Simulation summary

Crystal & Symmetry & System & Theory & Remark & Result \\
\hline
niobium boride NbB$_{2}$ & P6/mmm & Si at the Nb position (SiNb) & r2SCAN meta-GGA & not checked against measurements; the ideal crystal is unstable in this method & Si impurity formation energy, referenced to bulk Si and bulk Nb 5.10 eV \\
interstitial hydrogen in amorphous indium tin zinc oxide (In:Sn:Zn = 4:1:1) & - & structure 2, 150 atoms per cell, E$_{F}$ = E$_{C}$, μ = ½E(H$_{2}$) & HISS & a learned potential made the glass; not checked against measurements & formation energy E^f[X^q] of the lowest-energy site, q = +1 -1.27 eV; defect formation energy at the lowest-energy site (q = -1, only the hydride counted for q = -1) 0.59 eV \\
MgZnO2 & Pmc21 & interstitial Li, an ordered alloy & r²SCAN with HSE06 band edges & a lower state may be missing & q$_{max}$ (stable charge states) 1 e; lowest stable defect charge state 0.00 e \\
monoclinic ZrO2 & P21/c & Sr on Zr's site next to a vacancy of O, charge -1, spin 1/2, on the O site with 3 Zr at a mean 2.09 Å, about C1 symmetry, nucleus: Zr with 6 O at 2.00 to 2.28 Å, 3.59 Å from the atom with the most spin & PBEsol on HSE06 geometries & hardly checked against measurements for such a metal; much of the isotropic part may be the PAW potential's error; the isotropic part is numerically unsure by about 3 MHz; the orbital term is left out, and may be large; the isotropic part lacks core polarization & isotropic hyperfine parameter a for zirconium-91 -68.3 MHz \\
strontium fluoride SrF$_{2}$ & Fm$\bar{3}$m & (211) slab, cubic fluorite, top and bottom both Sr+F terminated, layer spacing 1.18 Å at the cleavage plane, slab thickness 15.4 Å, 1×1 cell, relaxed, F site at depth 2.29 Å relative to the top atom & r2SCAN meta-GGA & the clean faces are a reconstruction, which may need heat to form & out-of-plane displacement Δz from the bulk site (positive outward) -0.08 Å; in-plane displacement from the bulk position 0.02 Å; Bader charge -0.86 e; minimum F-Sr distance 2.463 Å \\
2H-MoSe$_{2}$ & P6$_{3}$/mmc & Ni at the Mo position (NiMo) & r²SCAN+rVV10 & - & Bader charge of the Ni atom in charge state +1 0.43 e; Bader charge of the Ni atom in charge state 0 0.38 e; Bader charge of the Ni atom in charge state -1 0.38 e; Bader charge of the Ni atom in charge state -2 0.37 e \\
zirconium silicide Zr$_{2}$Si & I4/mcm & rearranged defect that began as C on Zr's site & RPBE & not checked against measurements; a host atom left its site as it relaxed & formation energy above that of the most favorable C site, at the Zr-rich extreme where the formation energy of a native defect falls to zero 5.38 eV; formation energy above that of the most favorable C site, at the Si-rich extreme where the formation energy of a native defect falls to zero 2.19 eV; formation energy relative to the most stable C site, at the midpoint of the chemical potential range 3.11 eV \\
aqueous reaction of water with the In$_{2}$O$_{3}$ model cluster In(OH)F(H$_{2}$O)-OIn(OH)$_{2}$(H$_{2}$O) that breaks the In–O bond & - & pure-water hydrolysis, 3 explicit water molecules added & ωB97M-V/SMD//B3LYP-D4 & this method missed its lab check; the metal has fewer neighbors than in many solids, so may react far more easily than its film; the metal may hold too few waters; ωB97M-V's barriers on metals are below measured ones; forms with a further bridge, which can be much lower, were left out & Gibbs free energy barrier at 25 °C (largest rise from the reactants or any preceding minimum) 37.8 kJ/mol; per-bond log10 TST rate (rate in s⁻¹) in water alone at T = 25 °C 6.2 \\